First-principles data

Q: What does DFT (PBEsol) give for a thin film exposing the (100) face of Pt2Al intermetallic (thickness of about 11 Å, with substitution of the outermost Pt by Ir)?
A: The vacuum work function is 4.7 eV.

Q: What does HISS give for a thin film exposing the (111) face of Mg3Ga intermetallic (thickness of about 12 Å, with substitution of the outermost Ga by Y)?
A: The vacuum work function is 2.9 eV.